1. Si: silicon with 2 N, 1 Si and 1 H added, in charge state +1, structure db4aa7: PBEsol ΔE vs. initial structure -1.28 eV